| Compound | System | Functional | Remark | Result |
|---|---|---|---|---|
| interstitial hydrogen in amorphous InGaZnO4 | 0 charge state, H–Zn bond length 1.80 Å, shortest H···O distance 2.31 Å | r2SCAN meta-GGA | a learned potential made the glass | net atomic charge of H from Bader analysis -0.11 e |
| α-quartz SiO2(10-10) with 7.6 vicinal silanols per nm² | Hf atom (in Cl3Hf; bonded to 3 Cl, and to 3 O of the surface) of the adsorbed product of the step O-H* + HfCl4 → O-HfCl3* + HCl, adsorption density 0.76 nm⁻² | HSE06 ΔSCF on r2SCAN+rVV10 geometries | not checked against measurements; the product may have lower forms; less sure for a transition metal in a compound | shift in Hf 4f7/2 core ionisation energy relative to hafnium attached to 4 Cl in HfCl4 gas -1.01 eV |
| atomic Cl adsorbed on Ru(0001) precovered with 11.8 O per nm² | 1.02 nm² cell | rev-vdW-DF2 | - | minimum adsorbate–surface Cl–Ru distance 2.42 Å |